Simulation summary

hexagonal Y3CHSe2 (space group P63/mmc, no. 194) / r2SCAN / mean atomic volume: 18.8 Å³/atom
tetragonal Cr2SnO6 (space group P42/mnm, no. 136) / PBE / mean atomic volume: 10.6 Å³/atom
cubic Ca13Zn6 (space group Im-3, no. 204), no spin / r2SCAN / mean atomic volume: 33.0 Å³/atom
triclinic GdZrTeI5 (space group P1, no. 1) / r2SCAN / mean atomic volume: 43.0 Å³/atom
Lu2TiO5 (space group Pnma) / r2SCAN / mean atomic volume: 12.8 Å³/atom
KHgTl (space group P63/mmc) / r2SCAN / mean atomic volume: 32.3 Å³/atom
cubic VMnH6 (space group F-43m, no. 216) / PBE / mean atomic volume: 6.0 Å³/atom
Sr3ScP3 (space group R3c) / r2SCAN+rVV10 / mean atomic volume: 25.5 Å³/atom
Eu2RuN2H2 (space group I4/mmm) / r2SCAN / mean atomic volume: 11.9 Å³/atom
orthorhombic Yb2FeP2 (space group Ibam, no. 72) / r2SCAN / mean atomic volume: 20.0 Å³/atom
orthorhombic BaTi2N2Se2 (space group Immm, no. 71) / HSE06 / mean atomic volume: 18.3 Å³/atom
orthorhombic La3BiO4Cl4 (space group Amm2, no. 38) / r2SCAN+rVV10 / mean atomic volume: 19.2 Å³/atom